[MACE-MPA-0 (machine-learned potential)] SrPbTi2O6 (Pmm2), +1.5% shear strain between [001] and [100]: energy relative to the unstrained cell = 0.535 meV/atom, shear stress = 0.902 GPa
[DFT (r2SCAN)] Ca5ZnO6 (P-6m2), -1.5% biaxial strain in the (0001) plane: hole mass (harmonic mean over directions) = 3.898 m_e, energy relative to the unstrained cell = 4.685 meV/atom, mean in-plane stress, positive in tension = -3.119 GPa